Computed values

Compound	Space group	System	Theory	Result
monoclinic Nb5Sn	#12	tin-site antimony (Sb_Sn), site fraction 1/4	DFT-LDA	average DOS within approximately ±0.4 eV of the Fermi level 0.880 states/eV per atom
cubic Ti8FeCo7	#227	distant dopant pair	r2SCAN meta-GGA	average DOS within approximately ±0.4 eV of the Fermi level 0.575 states/eV per atom; spin polarization ratio near the Fermi energy 60.73 %; total spin moment per cell 12.35 μ_B; largest single-site spin moment (m_max) 1.442 μ_B; defect pairing energy (negative when pairing is favourable) 0.023 eV
Sn3Ge5	Pmm2	-	r²SCAN+D3(BJ)	average DOS within approximately ±0.4 eV of the Fermi level 0.057 states/eV per atom
tetragonal yttrium tetraboride (YB4)	#127	-	MS-PBEl	average DOS within approximately ±0.4 eV of the Fermi level 0.108 states/eV per atom
Sr2MgAl7	P-4m2	Si substituting for Al (site 3 of 5), 1 in 28	DFT-LDA	average DOS within approximately ±0.4 eV of the Fermi level 0.292 states/eV per atom
rhombohedral Y4Ag3Ga	#166	-	HSE06 hybrid DFT	average DOS within approximately ±0.4 eV of the Fermi level 0.580 states/eV per atom
tetragonal V2Te	#129	tellurium-site bromine (Br_Te), site fraction 1/8	HSE06+D3(BJ)	average DOS within approximately ±0.4 eV of the Fermi level 0.515 states/eV per atom
tetragonal BaLa3Ag4	#123	neutral lanthanum-on-barium antisite (La_Ba), calculated in a cell of 32 atoms	BEEF-vdW	average DOS within approximately ±0.4 eV of the Fermi level 1.134 states/eV per atom
Nb2MnRu3	P4/mmm	-	MS-PBEl	average DOS within approximately ±0.4 eV of the Fermi level 0.619 states/eV per atom; spin polarization ratio near the Fermi energy 9.61 %; largest single-site spin moment (m_max) 3.822 μ_B
triclinic Ba8IrO2	#2	neutral interstitial carbon (C_i), calculated in a cell of 33 atoms	HISS	average DOS within approximately ±0.4 eV of the Fermi level 0.718 states/eV per atom
hcp ruthenium metal	#194	substitutional lithium atom (Li_Ru), site fraction 1/36	r²SCAN+D3(BJ)	average DOS within approximately ±0.4 eV of the Fermi level 0.792 states/eV per atom
rhombohedral Zr2RuZn3	#166	neutral zirconium-on-zinc antisite (Zr_Zn), calculated in a cell of 24 atoms	r²SCAN+SOC	average DOS within approximately ±0.4 eV of the Fermi level 0.787 states/eV per atom
orthorhombic Ti3VO8	#71	neutral titanium monovacancy (v_Ti) (site 2 of 2), calculated in a cell of 36 atoms	optB88-vdW	average DOS within approximately ±0.4 eV of the Fermi level 0.258 states/eV per atom; total spin moment per cell 0.000 μ_B; largest single-site spin moment (m_max) 0.000 μ_B
tetragonal Mg12In3Ga	#123	magnesium-site aluminum (Al_Mg) (site 4 of 5), site fraction 1/48	DFT (PBEsol)	average DOS within approximately ±0.4 eV of the Fermi level 0.382 states/eV per atom
monoclinic Ti3Si2Ge4	#5	-	DFT-LDA	average DOS within approximately ±0.4 eV of the Fermi level 0.456 states/eV per atom
Ca4MgGa3	P4/mmm	Hg substituting for Ga (site 1 of 3), 1 in 12	r2SCAN meta-GGA	average DOS within approximately ±0.4 eV of the Fermi level 0.438 states/eV per atom
RhCo3	P63/mmc	-	DFT (PBEsol)	average DOS within approximately ±0.4 eV of the Fermi level 1.219 states/eV per atom; spin polarization ratio near the Fermi energy -10.93 %; largest single-site spin moment (m_max) 1.708 μ_B
monoclinic Pt2SSe2Te	#8	-	HSE06+D3(BJ)	average DOS within approximately ±0.4 eV of the Fermi level 0.174 states/eV per atom
tetragonal Ru2IrCuAl4	#123	neutral iridium monovacancy (V_Ir), calculated in a cell of 32 atoms	r²SCAN+rVV10	average DOS within approximately ±0.4 eV of the Fermi level 0.289 states/eV per atom
tetragonal Ti3Ta2NbRu6	#99	-	LAK	average DOS within approximately ±0.4 eV of the Fermi level 0.902 states/eV per atom
monoclinic FeRhS4	#14	-	DFT (PBEsol)	average DOS within approximately ±0.4 eV of the Fermi level 0.617 states/eV per atom
tetragonal ScMn2Ga4	#139	scandium-site hafnium (Hf_Sc), site fraction 1/4	r2SCAN meta-GGA	average DOS within approximately ±0.4 eV of the Fermi level 0.498 states/eV per atom; spin polarization ratio near the Fermi energy -11.01 %; total spin moment per cell 20.24 μ_B; largest single-site spin moment (m_max) 2.974 μ_B
orthorhombic HfFe6Ga6	#71	neutral gallium monovacancy (V_Ga) (site 1 of 3), calculated in a cell of 26 atoms	r2SCAN meta-GGA	average DOS within approximately ±0.4 eV of the Fermi level 0.489 states/eV per atom; spin polarization ratio near the Fermi energy -13.41 %; total spin moment per cell 26.48 μ_B; largest single-site spin moment (m_max) 2.510 μ_B
tetragonal La5InTe4	#87	tellurium-site sulfur (S_Te), site fraction 1/16	DFT (PBEsol)	average DOS within approximately ±0.4 eV of the Fermi level 0.559 states/eV per atom